Computed values

We ran vdW-DF3-opt1 on 1T-TiTe2 in P-3m1 and found that its elastic stiffness c13 is 19.79 GPa, its elastic stiffness c33 is 50.60 GPa, its elastic stiffness c44 is 21.32 GPa and its Poisson's ratio from the Hill-averaged bulk and shear moduli is 0.236.